First-principles data

HfTa2W3C6 in Pm by GGA-PBEsol => mean W–neighbor distance (6 nearest neighbors) 2.197 Å